Calculated properties

SrZn11 (I41/amd)
functional: RPBE
remark: relaxed again to a volume 9% larger than its try's
energy of hydrogen adsorption with the revised Perdew–Burke–Ernzerhof (RPBE) functional: 0.001 eV
relative adsorption energy E$_{ad}$(H) − E$_{ad}$(CO) at the RPBE level: 0.20 eV

orthorhombic Ca$_{2}$In (Pnma)
functional: RPBE
remark: −0.50 eV on another face
energy of hydrogen adsorption with the revised Perdew–Burke–Ernzerhof (RPBE) functional: -0.71 eV

tetragonal ScNiGa$_{5}$(112) (P4/mmm)
functional: RPBE
remark: relaxed again to a volume 8% larger than its try's
energy of hydrogen adsorption with the revised Perdew–Burke–Ernzerhof (RPBE) functional: -0.09 eV
OH adsorption energy (RPBE): -0.39 eV
relative adsorption energy E$_{ad}$(H) − E$_{ad}$(OH) at the RPBE level: 0.30 eV

CuAl2-type iron distannide(101)
functional: RPBE
energy of hydrogen adsorption with the revised Perdew–Burke–Ernzerhof (RPBE) functional: 0.12 eV
energy of sulfur adsorption with the revised Perdew–Burke–Ernzerhof (RPBE) functional: -0.59 eV
DFT-RPBE ΔΔE_ads(H − S): 0.71 eV

monoclinic Mg$_{2}$AuZn(11$\bar{2}$) (P2$_{1}$/m)
functional: RPBE
energy of hydrogen adsorption with the revised Perdew–Burke–Ernzerhof (RPBE) functional: 0.053 eV
CO adsorption energy (RPBE): -0.23 eV
relative adsorption energy E$_{ad}$(H) − E$_{ad}$(CO) at the RPBE level: 0.29 eV

hexagonal YNi$_{3}$Sn$_{2}$(10$\bar{1}$0) (P$\bar{6}$2m)
functional: RPBE
energy of hydrogen adsorption with the revised Perdew–Burke–Ernzerhof (RPBE) functional: -0.45 eV
energy of sulfur adsorption with the revised Perdew–Burke–Ernzerhof (RPBE) functional: -1.87 eV
DFT-RPBE ΔΔE_ads(H − S): 1.42 eV

tetragonal LiAlO$_{2}$ (lithium aluminate) (I$\bar{4}$2d), (110) facet
functional: RPBE
energy of hydrogen adsorption with the revised Perdew–Burke–Ernzerhof (RPBE) functional: 0.36 eV

hexagonal LaCu$_{2}$(10$\bar{1}$1) (P6/mmm)
functional: RPBE
energy of hydrogen adsorption with the revised Perdew–Burke–Ernzerhof (RPBE) functional: -0.498 eV

GaTa4Te4Se4 (F-43m), (100) surface
functional: RPBE
energy of hydrogen adsorption with the revised Perdew–Burke–Ernzerhof (RPBE) functional: 0.18 eV

Cr3Al2B4 (Immm), (001) surface, slab: large
functional: RPBE
energy of hydrogen adsorption with the revised Perdew–Burke–Ernzerhof (RPBE) functional: -0.51 eV
OH adsorption energy (RPBE): -1.375 eV
relative adsorption energy E$_{ad}$(H) − E$_{ad}$(OH) at the RPBE level: 0.86 eV

tetragonal Co$_{4}$Ni$_{5}$(301) (I4/mmm)
functional: RPBE
energy of hydrogen adsorption with the revised Perdew–Burke–Ernzerhof (RPBE) functional: -0.39 eV
OH adsorption energy (RPBE): -0.07 eV
relative adsorption energy E$_{ad}$(H) − E$_{ad}$(OH) at the RPBE level: -0.32 eV

tetragonal La$_{5}$Pd$_{2}$Sb(001) (I4/mcm)
functional: RPBE
energy of hydrogen adsorption with the revised Perdew–Burke–Ernzerhof (RPBE) functional: -0.65 eV